Simulation summary

At the PET-OMAD-S (machine-learned potential) level, the (010) surface of PtPdSi2 (Pmc21) (12.2 Å film) shows a specific surface energy of 2.1 J/m^2. At the MACE-MPA-0 (machine-learned potential) level, a (101)-oriented LaMn2Ge2 surface (#139) (t_film = 11.4 Å) shows a specific surface energy of 1.2 J/m^2. At the MEAM (force field) level, a (11-20)-oriented hcp yttrium surface (#194) (t_film = 9.0 Å) shows a specific surface energy of 1.6 J/m^2. At the PBE level, a (11-20)-oriented Pb4SnSeTe4 surface (#160) (t_film = 4.6 Å) shows a specific surface energy of 0.2 J/m^2. At the PBE level, a (11-20)-oriented NbMoN2 surface (#187) (t_film = 5.9 Å) (remark: doubtful: it includes the strain energy of another functional's geometry) shows a specific surface energy of 1.8 J/m^2. According to PBE, a (110)-oriented ZrPdSn surface (#216) (t_film = 8.9 Å) (remark: doubtful: it includes the strain energy of another functional's geometry) has a specific surface energy of 1.6 J/m^2. According to WC, a (001)-oriented beta-stannous telluride surface (t_film = 18.9 Å) (remark: doubtful: it includes the strain energy of another functional's geometry) has a specific surface energy of 0.2 J/m^2. At the r²SCAN+D4 level, the (001) surface of AuSb2 (Pa-3) (13.6 Å film) (remark: doubtful: it includes the strain energy of another functional's geometry) shows a specific surface energy of 0.5 J/m^2. According to PBE+D3(BJ), the (11-20) surface of Ga2AlAs3 (P3m1) (10.2 Å film) (remark: doubtful: it includes the strain energy of another functional's geometry) has a specific surface energy of 0.9 J/m^2. According to PBEsol, the (100) face of silver metagermanate (Ag2GeO3) (#59) (t_film = 7.6 Å) has a specific surface energy of 0.7 J/m^2. According to PW91, a (110)-oriented NbRu2Al surface (#123) (t_film = 4.4 Å) (remark: doubtful: it includes the strain energy of another functional's geometry) has a specific surface energy of 2.2 J/m^2. At the PBEsol level, a (11-20)-oriented AuInSe2 surface (#160) (t_film = 6.5 Å) shows a specific surface energy of 0.3 J/m^2. According to MACE-MPA-0 (machine-learned potential), the (001) surface of MnP-type NiSi (Pnma) (11.0 Å film) has a specific surface energy of 1.9 J/m^2. According to RPBE, a (11-20)-oriented ordered FeTe0.5Se0.5 surface (#166) (t_film = 5.5 Å) (remark: doubtful: it includes the strain energy of another functional's geometry) has a specific surface energy of 0.5 J/m^2. According to MACE-MPA-0 (machine-learned potential), a (110)-oriented ordered NiGe0.5Si0.5 surface (#25) (t_film = 6.8 Å) has a specific surface energy of 0.8 J/m^2. At the MACE-MPA-0 (machine-learned potential) level, a (010)-oriented NiCu5 surface (#65) (t_film = 15.9 Å) shows a specific surface energy of 1.4 J/m^2.